Simulation summary

| Compound | Space group | Case | Method | Remark | Highest zone-center phonon [cm-1] |
|---|---|---|---|---|---|
| tetragonal Ga3NAs2 | I-4m2 | - | CHGNet 0.3.0 (machine-learned potential) | without LO-TO splitting | 288 |
| trigonal Hf2ZrSe6 | P-3m1 | under biaxial strain of +1.6% in the (0001) plane, other dimensions fixed | SevenNet-0+D3(BJ) (machine-learned potential) | without LO-TO splitting | 238 |